Computed values

compound & system & method & remark & result \\
\hline
Zn on W's site in amorphous W50Si20N30 & mean over sites & r2SCAN & a learned potential made the glass & Bader partial charge of zinc 0.59 e; atoms-in-molecules (AIM) volume of Zn 11.3 Å³; magnetic moment of Zn 0 Bohr magnetons; shortest interatomic distance from Zn 2.00 Å \\
fluorinated wurtzite ZnO(10-10) slab, 11.9 F per nm² & surface Zn atom (bonded to 2 F and O, and to 2 F of the adsorbate; 2.6 Å below the adsorbate-free surface's top heavy atom) beside reacted MoF6 (split into F5MoO (with O from the slab, on Zn) and F (on Zn)), coverage 0.75 per nm² & r²SCAN on r²SCAN+rVV10 geometries & the surface is metastable, as it has a lower form; other products may be lower & atoms-in-molecules (AIM) charge on Zn in the ground state 1.45 e; net Bader charge of the core-ionized zinc atom, core-hole charge included 2.06 e \\